Compound & Space group & Case & Functional & Remark & Result \\
\hline
Sc₂ZnAl₃ & R3̄m, no. 166 & point defect Lu_Sc, substitution level 1/8 & r2SCAN & - & average DOS within approximately ±0.4 eV of the Fermi level 0.620 states/eV per atom \\
Sc₂HfIn & P4/mmm, no. 123 & - & HSE06 & - & average DOS within approximately ±0.4 eV of the Fermi level 0.745 states/eV per atom \\
HfCuZn & P31m & In substituting for Zn, 1 in 9 & r²SCAN+D3(BJ)-ATM & - & average DOS within approximately ±0.4 eV of the Fermi level 0.512 states/eV per atom \\
Sr2TaRuO6 & Fm-3m & Bi substituting for Ta, 1 in 4 & r2SCAN & - & average DOS within approximately ±0.4 eV of the Fermi level 0.237 states/eV per atom; spin polarization P close to the Fermi level -77.86 %; total spin magnetic moment of the cell 5.979 μB; largest local magnetic moment (spin contribution) 1.329 μB \\
MgLaPtGe₂ & I4̄m2, no. 119 & point defect La_Mg⁰, 25-atom supercell & PBEsol & - & average DOS within approximately ±0.4 eV of the Fermi level 0.300 states/eV per atom \\
MgLaSn & P6₃/mmc, no. 194 & point defect Mg_Sn⁰, 36-atom supercell & HSE06 & - & average DOS within approximately ±0.4 eV of the Fermi level 0.444 states/eV per atom \\
La₂Au₃Zn₄Ga & P4̄m2, no. 115 & - & r2SCAN & - & average DOS within approximately ±0.4 eV of the Fermi level 0.587 states/eV per atom \\
MnCo2Al & Fm-3m & Ni substituting for Co, 12.5% Ni & r2SCAN & - & average DOS within approximately ±0.4 eV of the Fermi level 0.495 states/eV per atom; spin polarization P close to the Fermi level 42.37 %; total spin magnetic moment of the cell 17.15 μB; largest local magnetic moment (spin contribution) 2.883 μB \\
Ti₂Pd₃ & C2/m, no. 12 & point defect In_Ti, substitution level 1/12 & HSE06 & doubtful & average DOS within approximately ±0.4 eV of the Fermi level 0.473 states/eV per atom \\
BaZn₂Al & R3m, no. 160 & point defect Al_Zn⁰ (site 1 of 2), 32-atom supercell & r2SCAN & - & average DOS within approximately ±0.4 eV of the Fermi level 0.596 states/eV per atom \\
Zr3Ge2 & P4/mbm & Nb substituting for Zr (4-fold site), 1 in 18 & HSE03 & - & average DOS within approximately ±0.4 eV of the Fermi level 0.593 states/eV per atom \\
CoPtNi₂Al₄ & I4/mmm, no. 139 & point defect Sn_Al, substitution level 1/16 & PBEsol & - & average DOS within approximately ±0.4 eV of the Fermi level 0.513 states/eV per atom; spin polarization P close to the Fermi level -12.86 %; total spin magnetic moment of the cell 3.08 μB; largest local magnetic moment (spin contribution) 0.659 μB \\